Simulation summary

* gaseous RuF(CO)3⁻, singlet, anion of: tricarbonylfluororuthenium: ωB97X-D3(BJ) Hirshfeld charge on Ru 0.15 e, Hirshfeld charge on F -0.45 e, lowest sum of C and O Hirshfeld charges within one carbonyl ligand -0.26 e, highest Hirshfeld charge on any carbonyl ligand -0.22 e
* gaseous Ru(dmae)2, name: bis(2-dimethylaminoethoxo)ruthenium: ωB97X-D3(BJ) (remark: a ground state's spin is unsure) Hirshfeld charge on Ru 0.34 e, Hirshfeld charge on each 2-dimethylaminoethoxo ligand -0.17 e, integrated spin density on the Ru atom (Hirshfeld partitioning) 1.71, Hirshfeld spin population on each 2-dimethylaminoethoxo ligand 0.15
* gaseous Ru(C2H4)(CO), name: carbonyl(ethylene)ruthenium: ωB97X-D3(BJ) (remark: a ground state's spin is unsure) Hirshfeld charge on Ru 0.34 e, net Hirshfeld charge on the ethylene ligand -0.18 e, Hirshfeld partial charge on the carbonyl (CO) ligand -0.16 e
* gaseous Ru(C2Me2)(CO)3⁺, doublet, cation of: (2-butyne)tricarbonylruthenium: ωB97X-D3(BJ) Hirshfeld charge on Ru 0.36 e, Hirshfeld charge on the 2-butyne ligand 0.29 e, lowest sum of C and O Hirshfeld charges within one carbonyl ligand 0.09 e, highest Hirshfeld charge on any carbonyl ligand 0.13 e, integrated spin density on the Ru atom (Hirshfeld partitioning) 0.97, Hirshfeld spin population on the 2-butyne ligand 0.02